Simulation summary

crystal & case & method & shortest bond from adsorbate O to surface Rh [Å] \\
\hline
iPrOH adsorbed on bare Rh(111) & coverage 1.01 per nm², intact & vdW-DF2 & 2.36 \\